Zr2Si2TeSe (P4mm)
functional: PET-OMat-S (machine-learned potential)
Hill-averaged shear modulus GH: 44.20 GPa
polycrystalline Young's modulus (Hill): 103.6 GPa
single-crystal elastic constant C11: 172.0 GPa
single-crystal elastic constant C12: 30.34 GPa
single-crystal elastic constant C13: 31.21 GPa
single-crystal elastic constant C33: 43.23 GPa